* Ca2Ru2C3 (calcium ruthenium carbide) (#14): r2SCAN colour CIELAB (L*) 73, colour CIELAB (a*) 2, colour CIELAB (b*) 1, colour CIELAB (C*) 3
* Rh2InSi2 (rhodium indium silicide) (#139): r2SCAN colour CIELAB (L*) 71, colour CIELAB (a*) 2, colour CIELAB (b*) -5, colour CIELAB (C*) 6
* intermetallic Ca2Ag3AlSn4 (#115): r2SCAN colour CIELAB (L*) 76, colour CIELAB (a*) -1, colour CIELAB (b*) -7, colour CIELAB (C*) 7
* CaCe3P4 (calcium cerium phosphide) (#65): r2SCAN colour CIELAB (L*) 69, colour CIELAB (a*) 2, colour CIELAB (b*) 2, colour CIELAB (C*) 3